{"formula": "Li2MnO2", "sg": "P-3m1", "xc": "HSE06", "computed minimum direct energy gap [eV]": 4.40}